First-principles data

Within DFT-r2SCAN, the 193Ir Mössbauer spectrum of ScIr6Ga5 (Cmmm) is found to have a mean isomer shift against Ir metal of -1.03 mm/s. Ir-193 Moessbauer spectrometry of Cu2IrSc6 (Immm) was studied in DFT-r2SCAN, where its mean isomer shift against Ir metal equals 1.95 mm/s. Within DFT-r2SCAN, Ir-193 Moessbauer spectrometry of CuIr4Rh5 (P4/mmm) is found to have a mean isomer shift against Ir metal of 0.51 mm/s. Within DFT-r2SCAN, Ir-193 Moessbauer spectrometry of Cr2Ir5V (Immm) is found to have a mean isomer shift against Ir metal of 0.87 mm/s. Ir-193 Moessbauer spectrometry of CuIr2O6 (P321) was studied in DFT-r2SCAN, where its mean isomer shift against Ir metal equals -0.55 mm/s. Ir-193 Moessbauer spectrometry of Ir4Mo2Ni3 (C2/m) was studied in DFT-r2SCAN, where its mean isomer shift against Ir metal equals 0.95 mm/s. Ir-193 Moessbauer spectrometry of Ca2Ir3PtSn4 (P-4m2) was studied in DFT-r2SCAN, where its mean isomer shift against Ir metal equals -0.05 mm/s. Ir-193 Moessbauer spectrometry of GaIr6Sc5 (Immm) was studied in DFT-r2SCAN, where its mean isomer shift against Ir metal equals 0.59 mm/s. The 193Ir Mössbauer spectrum of La2CoIr3Si4 (P-4m2) was studied in DFT-r2SCAN, where its mean isomer shift against Ir metal equals 1.05 mm/s. Within DFT-r2SCAN, the 193Ir Mössbauer spectrum of VRu2Ir (P1) is found to have a mean isomer shift against Ir metal of 1.26 mm/s. Ir-193 Moessbauer spectrometry of GaIr4Sc3 (Pmmm) was studied in DFT-r2SCAN, where its mean isomer shift against Ir metal equals 0.40 mm/s. Ir-193 Moessbauer spectrometry of Ir3Ru5 (Cmmm) was studied in DFT-r2SCAN, where its mean isomer shift against Ir metal equals 0.91 mm/s. Ir-193 Moessbauer spectrometry of CrIr8 (I4/mmm) was studied in DFT-r2SCAN, where its mean isomer shift against Ir metal equals 0.29 mm/s. Within DFT-r2SCAN, Ir-193 Moessbauer spectrometry of CoIr2 (Cm) is found to have a mean isomer shift against Ir metal of 0.41 mm/s. Within DFT-r2SCAN, Ir-193 Moessbauer spectrometry of CrIr2Rh (Amm2) is found to have a mean isomer shift against Ir metal of 0.76 mm/s. Within DFT-r2SCAN, the 193Ir Mössbauer spectrum of LaIr2Ge2 (P4/nmm) is found to have a mean isomer shift against Ir metal of 0.10 mm/s. The 193Ir Mössbauer spectrum of Nb5Ir4Au (P4/mmm) was studied in DFT-r2SCAN, where its mean isomer shift against Ir metal equals 1.11 mm/s. Ir-193 Moessbauer spectrometry of IrLuSn (P-62m) was studied in DFT-r2SCAN, where its mean isomer shift against Ir metal equals 0.65 mm/s. Ir-193 Moessbauer spectrometry of As3CuIr4La2 (P-4m2) was studied in DFT-r2SCAN, where its mean isomer shift against Ir metal equals -0.41 mm/s. Ir-193 Moessbauer spectrometry of Ir6RhTi5 (Immm) was studied in DFT-r2SCAN, where its mean isomer shift against Ir metal equals 1.05 mm/s. Ir-193 Moessbauer spectrometry of Ir5Nb4Ru4 (I4/m) was studied in DFT-r2SCAN, where its mean isomer shift against Ir metal equals 0.96 mm/s. Ir-193 Moessbauer spectrometry of GeIr2Ni (Fmmm) was studied in DFT-r2SCAN, where its mean isomer shift against Ir metal equals -0.50 mm/s. The 193Ir Mössbauer spectrum of Cr5FeIr6 (Immm) was studied in DFT-r2SCAN, where its mean isomer shift against Ir metal equals 1.08 mm/s. The 193Ir Mössbauer spectrum of Ba2Ir4In13 (Cmc21) was studied in DFT-r2SCAN, where its mean isomer shift against Ir metal equals -0.74 mm/s.